DFT results

Task: estimate the r²SCAN+rVV10 result for the reaction MoOCl4 → MoOCl3* + Cl* on a-TiO$_2$ slab with 4.1 surface OH per nm² (1.46 nm² cell) (remark: one patch of a glass that a learned potential made).
Answer: d$_{TS}$(Mo–O) of the bond formed in the reaction 2.03 Å, d$_{TS}$(Cl–Ti) of the bond formed in the reaction 2.49 Å, Mo–Cl separation at the saddle point for the bond that breaks 3.21 Å and lower bound on the imaginary frequency of the transition state 70 cm^-1

Q: What does r²SCAN+rVV10 give for the reaction MoO2Br2 → MoO2Br* + Br* on amorphous WO$_3$ with 4.1 OH/nm² (model of the native oxide on W) (1.46 nm² cell) (remark: a structure isn't fully relaxed; one patch of a glass that a learned potential made; the saddle may be that of another motion)?
A: The d$_{TS}$(Mo–O) of the bond formed in the reaction is 1.87 Å, the d$_{TS}$(Br–W) of the bond formed in the reaction is 2.53 Å, the Mo–Br separation at the saddle point for the bond that breaks is 3.50 Å and the lower bound on the imaginary frequency of the transition state is 21 cm^-1.

Q: What does r²SCAN+rVV10 give for the reaction MoCp2H2 → MoH(C5H5)2* + H* (MoCp2H2 = bis(cyclopentadienyl)dihydridomolybdenum) on amorphous MoO3 with 4.1 OH per nm² (a model of molybdenum's native oxide) (1.46 nm² cell) (remark: one patch of a glass that a learned potential made)?
A: The d$_{TS}$(Mo–O) of the bond formed in the reaction is 2.01 Å, the d$_{TS}$(H–Mo) of the bond formed in the reaction is 1.72 Å, the Mo–H separation at the saddle point for the bond that breaks is 2.49 Å and the lower bound on the imaginary frequency of the transition state is 182 cm^-1.

Q: What does r²SCAN+rVV10 give for the reaction MoO2Cl2 → MoO2Cl* + Cl* (dissociative adsorption) on bare a-InGaZnO$_4$ (1.16 nm² cell) (remark: one patch of a glass that a learned potential made)?
A: The TS bond length of the new Mo-O bond is 2.21 Å, the TS bond length of the new Cl-Zn bond is 2.73 Å and the saddle-point distance R(Mo···Cl) of the bond broken in the reaction is 3.13 Å.

Q: What does r²SCAN+rVV10 give for the reaction Mo(MeCp)(CO)2(NO) → Mo(MeCp)(CO)(NO)* + CO (Mo(MeCp)(CO)2(NO) = dicarbonyl(methylcyclopentadienyl)(nitrosyl)molybdenum) on amorphous SiO2 with 4.1 OH per nm² (1.45 nm² cell) (remark: one patch of a glass that a learned potential made; the slab has a lower form)?
A: The d$_{TS}$(Mo–O) of the bond formed in the reaction is 2.40 Å, the Mo–C separation at the saddle point for the bond that breaks is 2.64 Å and the lower bound on the imaginary frequency of the transition state is 60 cm^-1.

Task: estimate the r²SCAN+rVV10 result for the reaction MoO2Cl2 → MoOCl2* + O* on bare TiC(100) (1.21 nm² cell).
Answer: Mo–O separation at the saddle point for the bond that breaks 2.58 Å and lower bound on the imaginary frequency of the transition state 144 cm^-1

Task: estimate the r²SCAN+rVV10 result for the reaction Mo(MeCp)(CO)2(NO) → Mo(MeCp)(CO)(NO)* + CO (Mo(MeCp)(CO)2(NO) = dicarbonyl(methylcyclopentadienyl)(nitrosyl)molybdenum) on TiN(111), with a full layer of O in the places of the next N, and H on one O in three (0.93 nm² cell).
Answer: d$_{TS}$(Mo–O) of the bond formed in the reaction 2.57 Å, Mo–C separation at the saddle point for the bond that breaks 2.50 Å and lower bound on the imaginary frequency of the transition state 79 cm^-1